Simulation summary

According to HSE06+D3, eitelite Na₂Mg(CO₃)₂ has an E_f of -2.02 eV atom⁻¹.
According to r²SCAN+rVV10, Cu2Hg3Cl8 [R-3m] has an E_f of -0.76 eV atom⁻¹.
At the r²SCAN level, the Th-Ag-Au compound ThAgAu₂ [P6₃/mmc] shows an E_f of -0.56 eV atom⁻¹.
At the r²SCAN+U level, the lanthanum manganese oxide LaMn₂O₆ [P3̄1m] shows an E_f of -2.30 eV atom⁻¹.
At the r²SCAN level, the rubidium cadmium oxide Rb₄CdO₃ [Cc] shows an E_f of -1.17 eV atom⁻¹.
At the r²SCAN level, YCuSn [P63mc] shows an E_f of -0.67 eV atom⁻¹.
At the r²SCAN level, the Hf-Ir-Ga compound Hf₃IrGa₅ [P6̄2m] shows an E_f of -0.64 eV atom⁻¹.
According to r²SCAN+rVV10, the Na-Ba-Sr-Pt compound NaBaSrPt [P3m1] has an E_f of -0.45 eV atom⁻¹.
According to r²SCAN, V₄ZnGe₂Si [I4/mcm] has an E_f of -0.38 eV atom⁻¹.
At the PBE level, AuCd-type MoIr shows an E_f of -0.33 eV atom⁻¹.
According to r²SCAN, the calcium cobalt aluminum oxide CaCoAlO₄ [P2₁/m] has an E_f of -2.63 eV atom⁻¹.
According to PBE, the potassium titanium sulfide KTiS₂ [R3̄m] has an E_f of -1.36 eV atom⁻¹.